Computed values

Q: What does r²SCAN+U give for triclinic cobalt iron fluoride (CoFeF6) in P-1, triclinic?
A: The calculated band gap Eg is 2.00 eV.

Task: estimate the r2SCAN result for tetragonal KNb4O5F in P4/mmm, tetragonal.
Answer: magnetic moment per atom 0.00 μ_B/atom

Q: What does optB86b-vdW give for AuSe2 in P-3m1?
A: The E_form is 0.00 eV per atom.

Task: estimate the r²SCAN+U result for rutile iron dioxide.
Answer: calculated direct band gap 1.39 eV

Task: estimate the r²SCAN+rVV10 result for trigonal bismuth platinum titanium oxide (BiPtTiO6) in P312, trigonal.
Answer: E_form -1.72 eV per atom

Task: estimate the r2SCAN result for the (110) surface of Ta12B2N5 in Cm.
Answer: surface energy γ 3.05 J/m²

Task: estimate the r2SCAN result for monoclinic barium gallium oxide (Ba2GaO3) in P21, monoclinic.
Answer: average volume per atom 19.1 Å^3/atom

Task: estimate the r2SCAN result for tetragonal LuTaOs4Sn2 intermetallic in P4/mmm, tetragonal.
Answer: B0 231 GPa